Task: estimate the DFT-r2SCAN result for the yttrium titanium silicide YTiSi [#129].
Answer: crystallographic density D_x 4.41 g/cc, ΔE vs. competing phases -34 meV per atom, cohesive energy E_c 5.23 eV atom⁻¹ and density of states at the Fermi level 0.40 per eV per atom

Q: What does DFT-r2SCAN give for the (0 1 0) facet of sodium beryllium selenide Na2BeSe2 [#72]?
A: The surface energy is 0.3 J/m2.

Task: estimate the DFT-r2SCAN result for the (1 1 4) facet of Hf-Zr-In compound Hf2Zr3In3 [#71].
Answer: surface energy 1.5 J/m2

Q: What does r²SCAN+rVV10 give for antiperovskite Sr3GeO [#62]?
A: The crystallographic density D_x is 4.59 g/cc, the ΔE vs. competing phases is -22 meV per atom and the cohesive energy E_c is 4.19 eV atom⁻¹.

Task: estimate the DFT-r2SCAN result for the Dy-Ag-Al compound DyAg2Al2 [#129].
Answer: heat of formation -0.3 eV atom⁻¹

Q: What does isotropic Eliashberg theory in r²SCAN give for vanadium aluminum carbide MAX phase?
A: The isotropic Eliashberg T_c (r2SCAN) is 0.2 K.

Task: estimate the DFT-r2SCAN result for the (111) surface of Ti10Ga3Sb3 [Fmm2].
Answer: surface energy 1.6 J/m2

Q: What does DFT-r2SCAN give for the (0001) facet of Zr-Zn-Sn compound Zr5ZnSn3 [#193]?
A: The electron work function is 3.4 eV.